Computed values

Compound & Space group & Theory & Remark & Result & lab value \\
\hline
rhombohedral Al$_{2}$Ti$_{3}$N$_{2}$ & R$\bar{3}$m, No. 166 & r²SCAN+rVV10 & the magnetic order is undecided & maximum local magnetic moment 0.13 μB; J$_{s}$ 0.08 T; unsigned degree of spin polarisation at E$_{F}$ 42 % & - \\
orthorhombic Fe$_{2}$USiC & Cmcm, No. 63 & DFT (r2SCAN) & - & maximum local magnetic moment 1.87 μB; J$_{s}$ 0.00 T; unsigned degree of spin polarisation at E$_{F}$ 0.00 %; FM stabilisation energy against the most favourable competing order -32 meV per magnetic atom & - \\
inverse trirutile WCr$_{2}$O$_{6}$ & P4$_{2}$/mnm, No. 136 & DFT (r2SCAN) & - & maximum local magnetic moment 2.36 μB; J$_{s}$ 0.00 T; FM stabilisation energy against the most favourable competing order -23 meV per magnetic atom & ordered moment 2.1 μB (tetragonal, for Cr, neutron diffraction) \\
trigonal VMg$_{2}$O$_{3}$ & P$\bar{3}$m1, No. 164 & r²SCAN+U & - & maximum local magnetic moment 2.18 μB; J$_{s}$ 0.00 T; FM stabilisation energy against the most favourable competing order -272 meV per magnetic atom & - \\